Computed values

Calculations on Mg7Ga4 in P-6m2 with r2SCAN yield a V/N of 20 Å^3/atom.
With r2SCAN, we obtain for ordered Cd0.5Zn0.5SiSb2 in I-4 a V/N of 29 Å^3/atom.
With r2SCAN, we obtain for the (001) surface plane of Ta11Pt4 in P42/mnm a work function of 4.2 eV.
With r2SCAN, we obtain for KYP2O7 in Cmcm an electronic contribution to the dielectric constant from r2SCAN of 2.55.